DFT results

## ordered BCl0.5Br2.5 (Pm), at 8 GPa
rVV10 results
mean atomic volume: 21.3 Å³/atom

## Mg-Y-Ni compound MgY2Ni2 (Immm), at 1.5 GPa
DFT-LDA results
mean atomic volume: 18.2 Å³/atom

## TlInZnSiTe4 (I222)
r2SCANh+SOC results
mean atomic volume: 30.8 Å³/atom

## SrLu2S2H4 (I4/mmm), +0.5% uniaxial strain along [100]
DFT-LDA results
mean atomic volume: 13.7 Å³/atom